Computed values

Compound & Space group & System & Theory & Remark & Result \\
\hline
HgZn5S6 & P3m1 & - & PBE0@PBE & - & calculated band-gap energy 2.75 eV \\
orthorhombic ordered CsTlBr$_{1.5}$Cl$_{1.5}$ & Fmm2 & +0.8% uniaxial strain along [010] & r²SCAN+D4 & - & electron effective mass m* 0.28 m_e \\
tetragonal WRuO$_4$ & P$\bar{4}$2$_1$m & +1% biaxial strain in the (001) plane & DFT-PBEsol & - & average volume per atom 10.8 Å^3/atom \\
tetragonal Nd$_2$PdO$_4$ & I4/mmm & - & DFT-PBE & doubtful & E$_f$ -2.20 eV atom⁻¹ \\
Li2S3 & Cmc21 & - & r²SCAN+D3(BJ) & doubtful: it includes the strain energy of another functional's geometry & E$_f$ -0.89 eV atom⁻¹ \\
Sr2Pt2Cd & Immm & +2.25% shear strain between [100] and [010] & DFT-PBE & - & DOS within ~0.2 eV of E$_F$ 0.441 states/eV per atom \\
zinc-blende tantalum carbide & - & - & rev-vdW-DF2 & - & calculated band-gap energy 0.00 eV \\
CaMgNCl & I-4m2 & - & WC & - & E$_f$ -1.41 eV atom⁻¹ \\
rhombohedral ordered ZnSn$_{0.5}$Ge$_{0.5}$O$_3$ & R3 & - & rigid-ion Morse (force field) & - & average volume per atom 10.5 Å^3/atom \\
tetragonal PbSrSn$_2$O$_6$ & P4/mmm & - & DFT-PBE & - & average volume per atom 13.9 Å^3/atom \\
orthorhombic antimony sulfobromide (SbSBr) & Pnma & +2.25% biaxial strain in the (001) plane & PBE+D3(BJ) & without LO-TO splitting & highest optical phonon frequency at Γ 315 cm-1 \\
tetragonal Zr$_2$Fe$_4$SnC & P4/mmm & on the lattice of Ti2Fe4SnC & rSCAN & doubtful & DOS within ~0.2 eV of E$_F$ 0.157 states/eV per atom \\